MgCo2S4 (Fd-3m)
functional: r2SCAN meta-GGA
volume: 16.6 Å³ per atom

MoFe2B (Cmcm, orthorhombic)
functional: r2SCAN meta-GGA
field gradient Vzz (B): -0.06 ×10²¹ V/m²
field gradient's asymmetry (B): 0.62
quadrupole coupling size (B): 0.055 MHz
highest NQR line (B): 0.029 MHz

Ta3VIr4 (P2/m), 193Ir Mössbauer spectrum
functional: r2SCAN meta-GGA
mean isomer shift against Ir metal: 1.01 mm/s

Nb2V3Ni (P63/mmc, hexagonal)
functional: r2SCAN meta-GGA
interband ε2 (0.5 eV): 92
interband ε2 (0.75 eV): 71
interband ε2 (1 eV): 57
interband ε2 (1.25 eV): 38
interband ε2 (1.5 eV): 37
interband ε2 (2 eV): 30